First-principles data

PBEsol predicts that Sc4NiZnAlGa (R3m, No. 160) has a volume of 18 Å³/atom.
BEEF-vdW predicts that Pd7Cu (Fm-3m, No. 225) has a Poisson's ratio (Hill average) of 0.367, a longitudinal speed of sound in a polycrystal of 4.250 km/s, a transverse speed of sound in a polycrystal of 1.945 km/s and an elastic Debye temperature of 262.4 K.